SCAN+rVV10 run on CaAl2O4 (monocalcium aluminate) (#11), Cr-on-Al substitution (site 2 of 2), 1/8 substitution finished: total spin magnetic moment of the cell = 3 μB, highest spin moment of any atom = 2.769 μB
r2SCAN+rVV10 run on ZrPdAs (#194), Au-on-Pd substitution, 1/12 substitution finished: substitution energy E_sub = 1.20 eV
r2SCAN+D3(BJ) run on HfZrTi2S8 (P-1) (remark: doubtful: the cell and its end members may not have kept one structure) finished: energy of mixing ΔE_mix (reference states: ZrTiS4 and HfTiS4, both in space group C2/m) = 0.225 meV atom⁻¹
r2SCAN+SOC run on PuCoC2 (Amm2) finished: magnetic moment per atom = 1.15 μB/atom
DFT-r2SCAN run on Sr2Pd3AuSnGe3 (#8) finished: formation enthalpy = -0.67 eV/atom
TASK run on MgPb3Sn2Te6 (#2), neutral Te vacancy defect (next to 2 Mg, 3 Pb and 1 Sn), 36-site supercell finished: computed maximum gap around the Fermi energy = 1.167 eV, computed highest occupied to lowest unoccupied eigenvalue gap = 1.167 eV
DFT-HSE06 run on Mg2Pd8Zn (P4/mmm) finished: formation enthalpy = -0.51 eV/atom
DFT-HSE06 run on Ba6Ni5O15 (#155), Ge-on-Ni substitution (site 3 of 3), 1/5 substitution finished: computed maximum gap around the Fermi energy = 2.611 eV, computed highest occupied to lowest unoccupied eigenvalue gap = 2.611 eV, total spin magnetic moment of the cell = 2 μB, highest spin moment of any atom = 1.698 μB
DFT (LDA) run on (010) Ge2Si2C surface (#8), slab thickness = 5.4 Å (remark: doubtful: it includes the strain energy of another functional's geometry) finished: surface energy per unit area = 1.47 J m⁻²
PBEsol+D3(BJ) run on BeO (beryllium oxide) (#176), neutral interstitial H atom, 36-atom cell, Be-rich growth conditions (remark: doubtful: it includes the strain energy of another functional's geometry) finished: energy of formation = 2.27 eV
r2SCAN+rVV10 run on CsIO3 (cesium iodate) (#31), N-on-O substitution (5-fold site), 1/18 substitution (remark: doubtful: it includes the strain energy of another functional's geometry) finished: substitution energy E_sub = 4.85 eV
DFT-r2SCAN run on Al4PAsSb2 (R3m), neutral Sb-on-P antisite, 32-atom cell finished: mean outward displacement of first-shell atoms from the defect site = 0.176 Å, maximum host-atom displacement = 0.256 Å
DFT-HSE06 run on AuCoS2 (#13) finished: computed Eg^dir = 0.793 eV
DFT-PBEsol run on In6N2PAs3 (P1), Ge substituting for As (site 2 of 3), 1 in 6 finished: substitution energy E_sub = 0.84 eV
HSE12s run on (010) Ta2W2C3Si surface (#12), slab thickness = 6.1 Å (remark: doubtful: it includes the strain energy of another functional's geometry) finished: surface energy per unit area = 2.50 J m⁻²
SOGGA run on Ba2NdCu2NbO8 (#123), K-on-Ba substitution, 1/4 substitution finished: density of states within about 0.4 eV of the Fermi energy = 0.564 states/eV per atom, spin polarisation near the Fermi level = 66.66 %, total spin magnetic moment of the cell = 4.608 μB, highest spin moment of any atom = 2.539 μB
optPBE-vdW run on CaFeCoC2 (#119) finished: density of states within about 0.2 eV of the Fermi energy = 0.428 states/eV per atom
HISS run on ZrTaCo4 (F-43m), Ir substituting for Co, 1 in 16 finished: density of states within about 0.4 eV of the Fermi energy = 0.406 states/eV per atom, spin polarisation near the Fermi level = 46.50 %, total spin magnetic moment of the cell = 20 μB, highest spin moment of any atom = 1.982 μB
DFT-HSE06 run on (110) SrRhZn surface (#62), slab thickness = 7.7 Å finished: WF = 2.75 eV
DFT-PBEsol run on (11-20) Cd4HgS4Se surface (#160), slab thickness = 8.3 Å finished: electron affinity χ = 4.47 eV
DFT-HSE06 run on (10-10) Pb4S2SeTe surface (#166), slab thickness = 3.7 Å finished: computed Eg^dir = 1.093 eV
DFT-r2SCAN run on HfSnO4 (Pmmm), neutral Hf vacancy (site 2 of 2), 24-atom cell, from the pure elements (remark: doubtful: it includes the strain energy of another functional's geometry) finished: energy of formation = 19.11 eV
TM run on FeAlGe (#131) finished: density of states within about 0.4 eV of the Fermi energy = 0.670 states/eV per atom
WC run on TaTiV2Si2 (#99) (remark: doubtful: it includes the strain energy of another functional's geometry) finished: energy of mixing ΔE_mix (reference states: TaVSi and TiVSi, both in space group P4/nmm) = -17.10 meV atom⁻¹
DFT-HSE06 run on TiCu3 (Pmmn), (100) surface, 6.4 Å film finished: WF = 4.48 eV
MS-PBEl run on rhombohedral lithium niobate (#161), Ca-on-Li substitution, 1/8 substitution (remark: doubtful: it includes the strain energy of another functional's geometry) finished: substitution energy E_sub = -0.29 eV
r2SCAN+rVV10 run on MgPtGa3 (#107) finished: computed band gap = 0.00 eV
PBEsol+DMFT run on Zr4RuPd (P4/mmm), neutral Ru vacancy, 24-atom cell finished: maximum long-time d-shell magnetic moment in the paramagnetic phase = 0.078 μB, highest instantaneous on-site magnetic moment of the d electrons = 1.485 μB
DFT-HSE06 run on γ-titanium aluminide (#123) finished: density of states within about 0.4 eV of the Fermi energy = 0.588 states/eV per atom
DFT-r2SCAN run on (110) Co4NiAl5 surface (#123), slab thickness = 6.0 Å finished: density of states within about 0.2 eV of the Fermi energy = 0.646 states/eV per atom
DFT-PBEsol run on SrMgZn2F8 (#65), Al-on-Zn substitution, 1/8 substitution finished: substitution energy E_sub = -2.42 eV
r2SCAN+rVV10 run on Pt4SSe2Te5 (#156), neutral Se vacancy defect (site 2 of 2), 36-site supercell finished: mean outward displacement of first-shell atoms from the defect site = 0.044 Å, maximum host-atom displacement = 0.112 Å